First-principles data

Within r2SCAN+rVV10, wurtzite GaN with Y on 33.3% of the cation sites ((0001) film at -2% biaxial strain, one quasi-random Ga32Y16N48 cell) (remark: not checked against measurements) is found to have a longitudinal sound speed along c at open circuit of 6.72 km/s.
Within PBEsol, wurtzite AlN with B on 16.7% of the cation sites, with the dopants filling adjacent basal planes in turn (stress-free, Al40B8N48 cell) is found to have a longitudinal sound speed along c at open circuit of 11.20 km/s.
Within PBEsol, wurtzite GaN with Sr on 25% of the cation sites and Hf on 25% of the cation sites (stress-free, one quasi-random Ga24Sr12Hf12N48 cell) (remark: not checked against measurements) is found to have a longitudinal sound speed along c at open circuit of 5.06 km/s.
Within r2SCAN, wurtzite AlN with Zn on 25% of the cation sites and W on 8.33% of the cation sites (stress-free, one quasi-random Al32Zn12W4N48 cell) (remark: the gap is narrow, which makes responses unsure) is found to have a longitudinal sound speed along c at open circuit of 8.22 km/s.
Within r2SCAN+rVV10, wurtzite Al0.67Sc0.33N with B on 8.33% of the cation sites ((0001) film at 0% biaxial strain, one quasi-random Al28Sc16B4N48 cell) (remark: not checked against measurements) is found to have a longitudinal sound speed along c at open circuit of 8.19 km/s.
Within r2SCAN+rVV10, wurtzite-structure GaN with 16.7% of its cation sites occupied by In ((0001) film at 0% biaxial strain, one quasi-random Ga40In8N48 cell) (remark: not checked against measurements) is found to have a longitudinal sound speed along c at open circuit of 7.64 km/s.
Zn/Hf co-substituted wurtzite Al₀.₆₇Sc₀.₃₃N with cation-site fractions of 8.33% Zn and 8.33% Hf (stress-free, one quasi-random Al24Sc16Hf4Zn4N48 cell) was studied in LDA, where its longitudinal sound speed along c at open circuit equals 7.01 km/s.
wurtzite Al0.75Sc0.25N with Mg on 8.33% of the cation sites and Ti on 8.33% of the cation sites (stress-free, one quasi-random Al28Sc12Ti4Mg4N48 cell) was studied in r2SCAN, where its longitudinal sound speed along c at open circuit equals 8.67 km/s.
Within r2SCAN, wurtzite Al0.75Sc0.25N with Hf on 6.25% of the cation sites and compensating vacancies on 2.08% of the cation sites (stress-free, one quasi-random Al32Sc12Hf3N48 cell) is found to have a longitudinal sound speed along c at open circuit of 8.32 km/s.
Within PBEsol, wurtzite ZnO with Mg on 16.7% of the cation sites ((0001) film at -2% biaxial strain, one quasi-random Zn40Mg8O48 cell) (remark: not checked against measurements) is found to have a longitudinal sound speed along c at open circuit of 6.95 km/s.
Within PBEsol, Zn/Ti co-substituted wurtzite AlN with cation-site fractions of 8.33% Zn and 8.33% Ti (stress-free, one quasi-random Al40Zn4Ti4N48 cell) is found to have a longitudinal sound speed along c at open circuit of 9.69 km/s.
wurtzite-structure Ga₀.₇₅Sc₀.₂₅N with 2.08% of its cation sites occupied by B (stress-free, one quasi-random Ga35Sc12BN48 cell) was studied in PBEsol (remark: not checked against measurements), where its longitudinal sound speed along c at open circuit equals 7.17 km/s.
Within PBEsol, Be/Zr co-substituted wurtzite GaN with cation-site fractions of 16.7% Be and 16.7% Zr (stress-free, one quasi-random Ga32Be8Zr8N48 cell) (remark: not checked against measurements) is found to have a longitudinal sound speed along c at open circuit of 7.21 km/s.
Within r2SCAN, Be/Sn co-substituted wurtzite GaN with cation-site fractions of 12.5% Be and 12.5% Sn (stress-free, one quasi-random Ga36Be6Sn6N48 cell) (remark: not checked against measurements) is found to have a longitudinal sound speed along c at open circuit of 7.80 km/s.
Within LDA, Ca/Nb co-substituted wurtzite GaN with cation-site fractions of 16.7% Ca and 8.33% Nb (stress-free, one quasi-random Ga36Ca8Nb4N48 cell) (remark: not checked against measurements) is found to have a longitudinal sound speed along c at open circuit of 6.89 km/s.
Be/Si co-substituted wurtzite GaN with cation-site fractions of 8.33% Be and 8.33% Si (stress-free, one quasi-random Ga40Be4Si4N48 cell) was studied in r2SCAN (remark: not checked against measurements), where its longitudinal sound speed along c at open circuit equals 8.36 km/s.